DFT results

According to PBEsol on HSE06 geometries, the La_{Zr}–Ti_{Zr} center in monoclinic zirconium oxide (charge 0, spin 1/2, about C1 symmetry, nucleus: O with 3 Zr at 2.06 to 2.14 Å, 2.68 Å from the atom with the most spin) (remark: a lower, rearranged state exists; the sign means little, as η is near 1) has a CQ(¹⁷O) of -0.35 MHz.
At the PBEsol on HSE06 geometries level, the Sr_{Hf}–W_{Hf} center in m-hafnium dioxide (charge -1, spin 1/2, about C1 symmetry, nucleus: O with 1 W at 1.91 Å, 1 Hf at 2.07 Å and 1 Sr at 2.46 Å, 1.91 Å from the atom with the most spin) (remark: the sign means little, as η is near 1) shows a CQ(¹⁷O) of -2.71 MHz.
According to r²SCAN on HSE06 geometries, Sr on Hf's site next to W on Hf's site in HfZrO4 (space group Pc) (polar orthorhombic phase, Hf and Zr in alternate (001) planes, charge +1, spin 1/2, about C1 symmetry, nucleus: O with 1 Hf at 2.08 Å, 1 O at 2.08 Å, 1 Zr at 2.10 Å and 1 Sr at 2.32 Å, with the most spin) (remark: this charge is never the stable one) has a CQ(¹⁷O) of -9.09 MHz and a spin density integrated over the atom's Voronoi cell of 0.562 electrons.
According to PBEsol on HSE06 geometries, Mn on Al's site in alpha-Al2O3 (space group R-3c) (charge +1, spin 3/2, about C3 symmetry, nucleus: O with 3 Al at 1.88 to 2.02 Å and 1 Mn at 1.92 Å, 1.92 Å from the atom with the most spin, mean of 3 alike) (remark: the sign means little, as η is near 1) has a CQ(¹⁷O) of -3.11 MHz.
At the r²SCAN on HSE06 geometries level, the Zr_{Si}–Cu_{i} center in alpha-quartz silicon dioxide (space group P3_221, no. 154) (charge 0, spin 1/2, about C1 symmetry, nucleus: O with 1 Si at 1.59 Å and 1 Zr at 2.00 Å, 2.44 Å from the atom with the most spin) (remark: this charge is never the stable one) shows a CQ(¹⁷O) of -2.35 MHz and a spin density integrated over the atom's Voronoi cell of 0.111 electrons.
At the r²SCAN on HSE06 geometries level, Si on Hf's site next to Ti on Hf's site in HfSiO4 (space group I41/amd) (charge +1, spin 1/2, about C1 symmetry, nucleus: O with 1 Si at 1.56 Å and 1 Hf at 2.01 Å, 2.63 Å from the atom with the most spin) shows a CQ(¹⁷O) of -3.01 MHz and a spin density integrated over the atom's Voronoi cell of 0.076 electrons.
According to HSE06, S_{O} in B4 zinc(II) oxide (charge +1, spin 1/2, about C1 symmetry, nucleus: O with 4 Zn at 1.94 to 1.99 Å, 3.28 Å from the atom with the most spin) (remark: this charge is never the stable one; not fully relaxed; probably depends on the cell's size; sensitive to the k-mesh; the sign means little, as η is near 1) has a CQ(¹⁷O) of 0.58 MHz and an EFG asymmetry parameter η of 0.95.
According to r²SCAN on HSE06 geometries, Cr on Ti's site in anatase TiO2 (space group I41/amd) (charge +2, spin 1, about Cs symmetry, nucleus: O with 3 Ti at 1.92 to 1.99 Å, 4.35 Å from the atom with the most spin, mean of 2 alike) (remark: a lower, rearranged state exists; the ground state is unsure) has a CQ(¹⁷O) of -0.95 MHz and a spin density integrated over the atom's Voronoi cell of 0.035 electrons.